Computed values

TiNb2Mo3 (space group P4/mmm), Nb-site Cr (Cr_{Nb}), 1/8 substitution
functional: BEEF-vdW
density of states within about 0.4 eV of the Fermi energy: 1.041 states/eV per atom

Zr4PtSi (space group P4/mcc)
functional: DFT-PBEsol
density of states within about 0.4 eV of the Fermi energy: 0.993 states/eV per atom

TaSi2 (space group P3112), Nb substituting for Si, 1 in 18
functional: hybrid DFT (HSE06)
density of states within about 0.4 eV of the Fermi energy: 0.267 states/eV per atom

Sr2ZrAlO6 (space group I4/mmm), O-site N (N_{O}), 1/18 substitution
functional: TASK
density of states within about 0.4 eV of the Fermi energy: 0.464 states/eV per atom

Ti6FeGe2 (space group P-62m)
functional: hybrid DFT (HSE06)
density of states within about 0.4 eV of the Fermi energy: 0.684 states/eV per atom

Zr3Pd12In (space group P4/mmm)
functional: r²SCAN+SOC
density of states within about 0.4 eV of the Fermi energy: 0.157 states/eV per atom

MgAgF4 (space group P2_1/c)
functional: DFT (LDA)
density of states within about 0.4 eV of the Fermi energy: 0.398 states/eV per atom

Hf2Ge (space group I4/mcm), Ge-site Al (Al_{Ge}), 1/8 substitution
functional: hybrid DFT (HSE06)
density of states within about 0.4 eV of the Fermi energy: 0.344 states/eV per atom

HfPd3 (space group Pm-3m)
functional: r²SCAN+SOC
remark: doubtful
density of states within about 0.4 eV of the Fermi energy: 0.514 states/eV per atom

Pd3Al (space group I4/mcm), Sn substituting for Al, 1 in 8
functional: TM
density of states within about 0.4 eV of the Fermi energy: 0.562 states/eV per atom

PdAu7Ag4 (space group P-1)
functional: DFT (LDA)
density of states within about 0.4 eV of the Fermi energy: 0.277 states/eV per atom

Al2PAs (space group C2/m), Ge substituting for P, 1 in 12
functional: r²SCAN+SOC
density of states within about 0.4 eV of the Fermi energy: 0.211 states/eV per atom

calcium nickel nitride (space group P4_2/mmc), Ni-site Pd (Pd_{Ni}), 12.5% Pd substitution
functional: HISS
density of states within about 0.4 eV of the Fermi energy: 0.252 states/eV per atom

InAl2NAs2 (space group Cm), N-site S (S_{N}), 1/6 substitution
functional: DFT (LDA)
density of states within about 0.4 eV of the Fermi energy: 0.099 states/eV per atom

Ti2Ru3Ga (space group P-3m1), neutral Ru monovacancy (V_{Ru}) (next to 3 Ga and 5 Ti), supercell of 36 atoms
functional: hybrid DFT (HSE06)
density of states within about 0.4 eV of the Fermi energy: 0.394 states/eV per atom

Mg12Zn2InGa3 (space group P-6)
functional: DFT (LDA)
density of states within about 0.4 eV of the Fermi energy: 0.376 states/eV per atom
Mg6ZnGa2–Mg6ZnIn2 mixing energy (P-62m endmembers as reference): 1.241 meV/atom

TiCu2Al (space group P4mm)
functional: LDA (VWN)
density of states within about 0.4 eV of the Fermi energy: 0.472 states/eV per atom

Sr2AgCu3P4 (space group P-4m2)
functional: rev-vdW-DF2
density of states within about 0.4 eV of the Fermi energy: 0.349 states/eV per atom

TiSn2TaSe5S3 (space group Pm)
functional: r²SCAN+D3(BJ)
density of states within about 0.4 eV of the Fermi energy: 0.214 states/eV per atom
TiSn2TaS8–TiSn2TaSe8 mixing energy (P2/m endmembers as reference): -3.418 meV/atom

Ta3InB2 (space group P6_3/mmc)
functional: DFT-PBEsol
density of states within about 0.4 eV of the Fermi energy: 0.291 states/eV per atom

Nb2W2S7Se (space group P1), neutral Se-on-W antisite (Se_{W}) (next to 5 S and 1 Se), supercell of 24 atoms
functional: mBEEF
density of states within about 0.4 eV of the Fermi energy: 0.323 states/eV per atom

ZrNbSi2As2 (space group P4mm), Hf substituting for Zr, 1 in 4
functional: r²SCAN+SOC
density of states within about 0.4 eV of the Fermi energy: 0.263 states/eV per atom

Nb3Au (space group Pm-3n), Au-site Ca (Ca_{Au}), 1/8 substitution
functional: hybrid DFT (HSE06)
density of states within about 0.4 eV of the Fermi energy: 0.917 states/eV per atom

HfTiSe3Te (space group Pm), neutral Hf monovacancy (V_{Hf}), supercell of 24 atoms
functional: optB88-vdW
remark: doubtful: the cell, or its vacuum, may be too small for this result
density of states within about 0.4 eV of the Fermi energy: 0.354 states/eV per atom

TiAg3Zn12 (space group P4/mmm), Ag-site Au (Au_{Ag}) (site 1 of 2), 1/6 substitution
functional: r²SCAN+SOC
density of states within about 0.4 eV of the Fermi energy: 0.288 states/eV per atom

YTe2 (space group P4/nmm), neutral Te monovacancy (V_{Te}) (5-fold site), supercell of 24 atoms
functional: vdW-DF-C09
density of states within about 0.4 eV of the Fermi energy: 0.368 states/eV per atom

Zr4NiZn3 (space group P4/mmm), Zn-site Hg (Hg_{Zn}) (site 2 of 2), 1/12 substitution
functional: vdW-DF2
density of states within about 0.4 eV of the Fermi energy: 0.846 states/eV per atom

LaV2Si2C (space group P4/mmm), neutral Si interstitial, 24-atom cell
functional: DFT-PBEsol
density of states within about 0.4 eV of the Fermi energy: 0.646 states/eV per atom

ZrTa2C3 (space group C2/c), neutral H interstitial (H_{i}), supercell of 36 atoms
functional: DFT (r2SCAN)
density of states within about 0.4 eV of the Fermi energy: 0.262 states/eV per atom

YZnGe (space group P6_3/mmc), Zn-site Al (Al_{Zn}), 1/12 substitution
functional: hybrid DFT (HSE06)
density of states within about 0.4 eV of the Fermi energy: 0.203 states/eV per atom

Ta4W2Mo3 (space group P-3m1), Ta-site Hf (Hf_{Ta}) (next to 7 Mo, 4 Ta and 3 W), 25% Hf substitution
functional: DFT (r2SCAN)
density of states within about 0.4 eV of the Fermi energy: 0.765 states/eV per atom

TiHfTaSe6 (space group P3m1)
functional: rVV10
density of states within about 0.4 eV of the Fermi energy: 0.382 states/eV per atom